Computed values

Q: What does r²SCAN+rVV10 give for a free-standing (101) slab of polar orthorhombic (Pca21) HfO$_2$ with 6 cation layers (polar c axis, OH⁻ groups added to the positive face and H⁺ ions to the negative face, 1 of each per 36 Å² surface cell) (remark: not checked against measurements)?
A: The mean cation Bader charge in cation layer 1 (counted from the polarization's positive face) is 2.60 e, the mean cation Bader charge in cation layer 2 (counted from the polarization's positive face) is 2.65 e, the mean cation Bader charge in cation layer 3 (counted from the polarization's positive face) is 2.67 e, the mean cation Bader charge in cation layer 4 (counted from the polarization's positive face) is 2.66 e, the mean cation Bader charge in cation layer 5 (counted from the polarization's positive face) is 2.66 e and the mean cation Bader charge in cation layer 6 (counted from the polarization's positive face) is 2.60 e.

Task: estimate the r²SCAN+rVV10 result for a free-standing (100) film of 6 cation layers cut from antipolar orthorhombic (Pbca) ZrO2 (indexed on a 10.1 × 5.3 × 5.1 Å cell, with 1 H2O taken up on each face per 27 Å² cell) (remark: not checked against measurements).
Answer: mean cation Bader charge in cation layer 1 (counted from the surface, mean of both faces) 2.64 e, mean cation Bader charge in cation layer 2 (counted from the surface, mean of both faces) 2.67 e and mean cation Bader charge in cation layer 3 (counted from the surface, mean of both faces) 2.68 e

Q: What does r²SCAN+rVV10 give for a free-standing (010) slab of polar orthorhombic (Pca21) Hf$_{0.5}$Zr$_{0.5}$O$_2$ with 4 cation layers (polarized along c, alternating planes of hafnium and zirconium, 2 oxygen per 27 Å² of each face exchanged for 2 fluorine apiece) (remark: not checked against measurements; it may have no barrier to the lower form; only metastable)?
A: The mean cation Bader charge in cation layer 1 (counted from the face with the higher vacuum level) is 2.72 e, the mean cation Bader charge in cation layer 2 (counted from the face with the higher vacuum level) is 2.67 e, the mean cation Bader charge in cation layer 3 (counted from the face with the higher vacuum level) is 2.68 e and the mean cation Bader charge in cation layer 4 (counted from the face with the higher vacuum level) is 2.76 e.